| Compound | Space group | Method | Volume [Å³ per atom] |
|---|---|---|---|
| TaSiN3 | Pca21 | DFT-r2SCAN | 10.5 |